Q: What does r²SCAN give for KHg2PSe4 (I222)?
A: The electron effective mass is 0.13 m_e.